Calculated properties

When Rh5In4Sn (P4/mmm) is calculated with r²SCAN, the ρλ along the worst axis is 17.2 ×10⁻¹⁶ Ω m².